Computed values

Crystal	System	Functional	Result
alpha-GaN	Be_Ga-Mn_Ga associate, charge -1, spin 2, about Cs symmetry, nucleus: Ga with 4 N at 1.93 to 1.95 Å, 3.19 Å from the atom with the most spin, mean of 2 alike	DD-PBE0 on HSE06 geometries	⁶⁹Ga quadrupole coupling constant -5.82 MHz; net spin within the atom's Voronoi cell 0.010 electrons
beta-Ga2O3	point defect W_Ga, charge +1, spin 1, on the Ga site with 6 O at a mean 2.00 Å, about C1 symmetry, nucleus: Ga with 6 O at 1.91 to 2.14 Å, 3.16 Å from the atom with the most spin	HSE06	⁶⁹Ga quadrupole coupling constant 12.5 MHz; quadrupolar asymmetry parameter η_Q 0.35; net spin within the atom's Voronoi cell 0.009 electrons; s-orbital spin population in the atom's PAW sphere 0.007 electrons; p-orbital spin population in the atom's PAW sphere 0.003 electrons